{"formula": "ScAl3N4", "sg": "Amm2", "xc": "GW (G₀W₀@HSE06)", "calculated E_g (direct) [eV]": 4.932}